wurtzite beryllium monoxide [P63mc], point defect Pt_Be by r2SCAN (remark: this charge state isn't settled) → net atomic charge of Pt from Bader analysis, defect charge state +2 1.46 e, net atomic charge of Pt from Bader analysis, defect charge state 0 0.82 e
rhombohedral Bi2Se3 [R-3m], Pt on Bi's site by r2SCAN+rVV10 → net atomic charge of Pt from Bader analysis, defect charge state +1 0.25 e, net atomic charge of Pt from Bader analysis, defect charge state -1 0.06 e
ZnTe [F-43m], Pt on Zn's site by r2SCAN+rVV10 → net atomic charge of Pt from Bader analysis, defect charge state -1 -0.47 e, net atomic charge of Pt from Bader analysis, defect charge state -2 -0.64 e